First-principles data

Compound & Space group & Functional & Bulk modulus [GPa] \\
\hline
monoclinic Eu(NO$_{3}$)$_{3}$ & P2$_{1}$/c & r²SCAN+rVV10 & 24 \\